{"compound": "cubic Bi1 Hg1 Li2", "space_group": "F-43m", "method": "PET-OMat-S (machine-learned potential)", "wavenumber of the lowest-lying optical phonon at the Brillouin zone centre (negative if imaginary) [cm^-1]": 64.50}
{"compound": "orthorhombic As1 Cl1 Ga2", "space_group": "Pmn21", "system": "-1% biaxial strain in the (001) plane", "method": "GGA-PBEsol", "wavenumber of the lowest-lying optical phonon at the Brillouin zone centre (negative if imaginary) [cm^-1]": 43.37}
{"compound": "trigonal C2 Pd1 Rb2", "space_group": "P-3m1", "system": "on the lattice of K2PdC2", "method": "GGA-PBEsol", "wavenumber of the lowest-lying optical phonon at the Brillouin zone centre (negative if imaginary) [cm^-1]": 45.64, "mean clamped-ion dielectric constant": 5.387, "directionally averaged long-wavelength refractive index": 2.321}
{"compound": "trigonal ordered Mg0.25Cd0.25Zn0.5S", "space_group": "P3m1", "system": "-3% uniaxial strain along [0001]", "method": "GGA-PBEsol", "wavenumber of the lowest-lying optical phonon at the Brillouin zone centre (negative if imaginary) [cm^-1]": 39.23}
{"compound": "orthorhombic ordered Ge0.375Si0.625", "space_group": "Cmm2", "system": "+1.6% uniaxial strain along [010]", "method": "AM05", "wavenumber of the lowest-lying optical phonon at the Brillouin zone centre (negative if imaginary) [cm^-1]": 88.46}
{"compound": "rhombohedral ordered Mg0.5Zn0.5O", "space_group": "R3m", "system": "at 12 GPa", "method": "GGA-PBE", "wavenumber of the lowest-lying optical phonon at the Brillouin zone centre (negative if imaginary) [cm^-1]": 103.0, "mean clamped-ion dielectric constant": 3.702}
{"compound": "hexagonal Al4 La1 Ti1", "space_group": "P6/mmm", "system": "+4.5% uniaxial strain along [11-20], other dimensions held", "method": "PET-MAD-S 1.6 (machine-learned potential)", "wavenumber of the lowest-lying optical phonon at the Brillouin zone centre (negative if imaginary) [cm^-1]": 101.5}
{"compound": "rhombohedral ordered Cd0.5Hg0.5S0.5Te0.5", "space_group": "R3m", "method": "Stillinger-Weber (force field)", "wavenumber of the lowest-lying optical phonon at the Brillouin zone centre (negative if imaginary) [cm^-1]": 55.77}
{"compound": "trigonal ordered Sn0.5Ge0.25Si0.25", "space_group": "P3m1", "method": "PET-MAD-S 1.6 (machine-learned potential)", "wavenumber of the lowest-lying optical phonon at the Brillouin zone centre (negative if imaginary) [cm^-1]": 40.42}
{"compound": "trigonal C2 K2 Pt1", "space_group": "P-3m1", "system": "+5.4% shear strain between [11-20] and [1-100]", "method": "GGA-PBE", "wavenumber of the lowest-lying optical phonon at the Brillouin zone centre (negative if imaginary) [cm^-1]": 51.64}
{"compound": "tetragonal Ga2 S2 Te1", "space_group": "I41md", "method": "GGA-PBEsol", "wavenumber of the lowest-lying optical phonon at the Brillouin zone centre (negative if imaginary) [cm^-1]": 45.88}
{"compound": "hexagonal Au1 Fe1 Nd1 Si3", "space_group": "P-6m2", "method": "MACE-MPA-0 (machine-learned potential)", "wavenumber of the lowest-lying optical phonon at the Brillouin zone centre (negative if imaginary) [cm^-1]": -66.74}
{"compound": "orthorhombic ordered AlAs0.75Sb0.25", "space_group": "Pmm2", "system": "-1.6% biaxial strain in the (100) plane", "method": "PET-MAD-S 1.6 (machine-learned potential)", "wavenumber of the lowest-lying optical phonon at the Brillouin zone centre (negative if imaginary) [cm^-1]": 68.47}
{"compound": "tetragonal Pt2Si", "system": "+3.6% uniaxial strain along [100]", "method": "GGA-PBEsol", "wavenumber of the lowest-lying optical phonon at the Brillouin zone centre (negative if imaginary) [cm^-1]": 140.6}
{"compound": "tetragonal Ba1 Hf1 O6 Sn1 Zr1", "space_group": "I-4", "method": "MACE-MPA-0 (machine-learned potential)", "wavenumber of the lowest-lying optical phonon at the Brillouin zone centre (negative if imaginary) [cm^-1]": -95.16}
{"compound": "trigonal ordered Cs0.5Rb0.5Cl", "space_group": "P-3m1", "system": "+2% biaxial strain in the (0001) plane", "method": "GGA-PBEsol", "wavenumber of the lowest-lying optical phonon at the Brillouin zone centre (negative if imaginary) [cm^-1]": 43.09, "mean clamped-ion dielectric constant": 2.433}
{"compound": "cubic double perovskite Ba2CaMoO6", "system": "+3% biaxial strain in the (001) plane", "method": "GGA-PBE", "wavenumber of the lowest-lying optical phonon at the Brillouin zone centre (negative if imaginary) [cm^-1]": -103.2, "mean clamped-ion dielectric constant": 4.739, "directionally averaged long-wavelength refractive index": 2.177, "Δn (ne − no)": 0.004}
{"compound": "TiSSe", "system": "sheet, +2% biaxial strain in its plane", "method": "GGA-PBEsol", "wavenumber of the lowest-lying optical phonon at the Brillouin zone centre (negative if imaginary) [cm^-1]": 123.1}
{"compound": "MgCdZn2O4", "space_group": "Pm", "method": "MACE-MPA-0 (machine-learned potential)", "wavenumber of the lowest-lying optical phonon at the Brillouin zone centre (negative if imaginary) [cm^-1]": 24.84}
{"compound": "TiSiO4", "space_group": "P-421m", "method": "GGA-PBE", "remark": "doubtful", "wavenumber of the lowest-lying optical phonon at the Brillouin zone centre (negative if imaginary) [cm^-1]": -72.68}
{"compound": "orthorhombic Hg2 Te3 Zn1", "space_group": "Imm2", "system": "+0.75% biaxial strain in the (010) plane", "method": "LDA", "wavenumber of the lowest-lying optical phonon at the Brillouin zone centre (negative if imaginary) [cm^-1]": 25.24}
{"compound": "B20 CoSi", "space_group": "P213", "system": "+1% biaxial strain in the (001) plane, other dimensions held", "method": "GFN1-xTB (tight binding)", "wavenumber of the lowest-lying optical phonon at the Brillouin zone centre (negative if imaginary) [cm^-1]": 158.1}
{"compound": "tetragonal H4 Ni1 Pt1 Tl4", "space_group": "P4/mmm", "method": "MACE-MPA-0 (machine-learned potential)", "wavenumber of the lowest-lying optical phonon at the Brillouin zone centre (negative if imaginary) [cm^-1]": -40.38}
{"compound": "tetragonal Hf1 N3 Nb1 Zr1", "space_group": "I4mm", "method": "SevenNet-l3i5 (machine-learned potential)", "wavenumber of the lowest-lying optical phonon at the Brillouin zone centre (negative if imaginary) [cm^-1]": 102.2}